DFT results

| compound | space group | functional | result |
|---|---|---|---|
| monoclinic La2AuGe | P21/m, #11 | DFT-r2SCAN | elastic constant C11 92.5 GPa; elastic constant C12 42.4 GPa; elastic constant C13 58.5 GPa; elastic constant C22 95.1 GPa; elastic constant C23 54.5 GPa; elastic constant C33 85.2 GPa |
| LiMnF4·H2O | Pnma | r2SCAN+U | elastic constant C11 75.2 GPa; elastic constant C12 26.6 GPa; elastic constant C13 28.6 GPa; elastic constant C22 130 GPa; elastic constant C23 37.3 GPa; elastic constant C33 65.0 GPa |
| monoclinic Na3GaS3 | P21/c, #14 | DFT-r2SCAN | modulus of rigidity (G) 11.1 GPa; modulus of elasticity in tension 29.6 GPa; negative ratio of transverse to axial strain 0.33; mass density 2.49 g cm⁻³; inverse volume compressibility 28.0 GPa; universal anisotropy index A^U 1.2 |
| monoclinic Sr2Ag2Zn3 | C2/m, #12 | DFT-r2SCAN | Im ε_inter at ħω = 3 eV 4.5; Im ε_inter at ħω = 5 eV 3.0 |
| rhombohedral Y8P3NSe4 | R-3m, #166 | DFT-r2SCAN | compression modulus 91 GPa |
| SrY2GeN4 | Cmcm | DFT-r2SCAN | electron density-of-states effective mass 0.52 m₀; 300 K effective density of conduction-band states N_C 9.5e+18 cm^-3; energy distance from the lowest conduction band to the next 0.21 eV; effective mass of a hole (m*_h) 1.2 m₀; hole density-of-states effective mass 1.8 m₀; VB effective density of states at 300 K 6.2e+19 cm^-3 |
| monoclinic CsBaZnBr5 | C2/c, #15 | r2SCAN+rVV10 | effective hole mass along the crystallographic c axis 3.5 m₀; hole effective mass perpendicular to the bc plane 7.1 m₀; effective hole mass parallel to b 14 m₀ |
| monoclinic PdAu8In2 | C2/m, #12 | DFT-r2SCAN | volume per atom 18.0 Å³/atom |
| trigonal TlCuMn2Cl8 | P-3, #147 | r2SCAN+U+rVV10 | electron occupation of the 6s subshell per thallium atom 2.0; VBM-referenced center of mass of the occupied Tl 6s partial DOS -3.03 eV; electron occupation of the 6p subshell per thallium atom 0.7; electron occupation of the 3d subshell per copper atom 9.2; VBM-referenced center of mass of the occupied Cu 3d partial DOS -3.34 eV; electron occupation of the 3d subshell per manganese atom 5.2 |
| hexagonal La3CoTe | P63/m, #176 | r2SCAN + spin-orbit coupling | MAE/V -0.83 MJ/m³; magnetocrystalline energy -0.74 meV per magnetic atom; net spin magnetization 0.23 T |
| cubic Yb3GaC | Pm-3m, #221 | DFT-r2SCAN | calculated band gap with SOC 0.00 eV |
| monoclinic BaYb2Si3O10 | P21/m, #11 | r2SCAN shifted to the HSE06 gap | index of refraction for b-polarized light (589 nm) 1.65; refractive index at 589 nm nearly parallel to a* 1.66; refractive index (589 nm, 8° from c) 1.68 |
| orthorhombic Sc3Ag | Imma, #74 | DFT-r2SCAN | Im ε_inter at ħω = 3 eV 11; Im ε_inter at ħω = 5 eV 3.8 |
| cubic HfCu2Zn | Fm-3m, #225 | DFT-r2SCAN | unscreened Drude plasma energy 4.96 eV; lowest plasmon excitation energy 13.83 eV; localized surface plasmon resonance quality factor −ε_1/ε_2 at 633 nm 0.38; total solar absorptance of an opaque surface 45 %; T_vis of a 10 nm film 43 %; absorptive part ε_2 of the interband dielectric function averaged from 800 to 2500 nm 26 |
| monoclinic CsMnSe2 | C2/c, #15 | r2SCAN+rVV10 | Mn quadrupolar coupling magnitude 19.4 MHz; highest-frequency Mn NQR line 5.67 MHz; electric field gradient (EFG) V_zz at selenium nuclei -12.8 ×10²¹ V/m²; selenium electric field gradient (EFG) asymmetry parameter 0.30 |
| orthorhombic Sr3TeO4Br2 | Amm2, #38 | DFT-r2SCAN | electron occupation of the 5s subshell per tellurium atom 1.4; VBM-referenced center of mass of the occupied Te 5s partial DOS -8.10 eV; electron occupation of the 5p subshell per tellurium atom 2.0; VBM-referenced center of mass of the occupied Te 5p partial DOS -3.80 eV; electron occupation of the 4p subshell per bromine atom 5.7; VBM-referenced center of mass of the occupied Br 4p partial DOS -2.10 eV |
| rhombohedral NiTiF6 | R-3, #148 | r2SCAN+U | formation energy -3.15 eV atom⁻¹ |
| orthorhombic Rb2CoS2 | Ibam, #72 | r2SCAN+rVV10 | effective hole mass along the crystallographic c axis 1.3 m₀ |
| orthorhombic Gd3Ni2Hg2 | Cmmm, #65 | DFT-r2SCAN | electron occupation of the 5d subshell per gadolinium atom 2.4; normalized first moment of the occupied Gd 5d projected density of states about E_F -2.11 eV; electron occupation of the 4f subshell per gadolinium atom 7.1; normalized first moment of the occupied Gd 4f projected density of states about E_F -5.42 eV; electron occupation of the 3d subshell per nickel atom 8.9; normalized first moment of the occupied Ni 3d projected density of states about E_F -1.91 eV |
| CuZnP | C2 | DFT-r2SCAN | Cu–P nearest-neighbor distance 2.31 Å; Zn–P nearest-neighbor distance 2.35 Å |
| InSn4As5 | R3m | r2SCAN+rVV10 | avg. Bader vol. (In) 22.6 Å^3; avg. Bader vol. (Sn) 31.5 Å^3; avg. Bader vol. (As) 33.7 Å^3 |
| orthorhombic TiPd8Zn2 | Immm, #71 | DFT-r2SCAN | Im ε_inter at ħω = 3 eV 14; Im ε_inter at ħω = 5 eV 5.3 |
| cubic ZnF3 | Pm-3m, #221 | DFT-r2SCAN | unscreened Drude plasma energy 3.49 eV; lowest plasmon excitation energy 3.46 eV; transparency window width above the plasmon energy 11.05 eV; localized surface plasmon resonance quality factor −ε_1/ε_2 at 633 nm 2.0; total solar absorptance of an opaque surface 25 %; T_vis of a 10 nm film 85 % |
| orthorhombic GdYB8 | Cmmm, #65 | DFT-r2SCAN | electron occupation of the 5d subshell per gadolinium atom 1.9; normalized first moment of the occupied Gd 5d projected density of states about E_F -4.12 eV; electron occupation of the 4f subshell per gadolinium atom 7.1; normalized first moment of the occupied Gd 4f projected density of states about E_F -5.16 eV; electron occupation of the 4d subshell per yttrium atom 1.8; normalized first moment of the occupied Y 4d projected density of states about E_F -3.97 eV |
| orthorhombic SrIr2Zn5 | Immm, #71 | DFT-r2SCAN | CIELAB lightness 80; CIELAB red-green coordinate a* -2; b* value 0.00; C* (CIELAB color) 2 |
| monoclinic NiGa2MoO6 | C2/c, #15 | r2SCAN+U | hole effective mass m_h* at 18° to the [101] axis 11 m₀; effective hole mass parallel to b 22 m₀; hole effective mass m_h* at 16° to the [10−1] axis 23 m₀ |
| La2NbN3 | C2/c | DFT-r2SCAN | volume per atom 16.6 Å³/atom |
| tetragonal SrRuRhAs2 | I-4m2, #119 | DFT-r2SCAN | electronic DOS at the Fermi energy 0.36 per eV per atom |
| tetragonal Ba2RuIrSi2 | P-4m2, #115 | r2SCAN+rVV10 | reflection dip wavelength λ_dip 560 nm; reflectivity at the dip 28 % |
| orthorhombic CaIn2Se4 | Cmcm, #63 | r2SCAN+rVV10 | electron occupation of the 5s subshell per indium atom 1.0; VBM-referenced center of mass of the occupied In 5s partial DOS -5.75 eV; electron occupation of the 5p subshell per indium atom 1.6; electron occupation of the 4p subshell per selenium atom 4.8; VBM-referenced center of mass of the occupied Se 4p partial DOS -1.98 eV |
| monoclinic RbMnBr4 | C2/c, #15 | DFT-HSE06 | calculated minimum direct band gap 1.03 eV |
| cubic Fr2TlGaF6 | Fm-3m, #225 | DFT-r2SCAN | formation energy -2.81 eV atom⁻¹ |